DFT results

## SrPbRu2O6 (I-42m)
WC results
magnetic moment: 0.34 μB per atom

## orthorhombic Y5Co2Al2 intermetallic (Pbam, no. 55)
DFT-PBE results
magnetic moment: 0.00 μB per atom

## NbFeCo3Cu3 (P-4m2)
WC results
magnetic moment: 0.57 μB per atom

## orthorhombic CoPtPdNi intermetallic (Pmmm, no. 47)
DFT-PBEsol results
magnetic moment: 0.84 μB per atom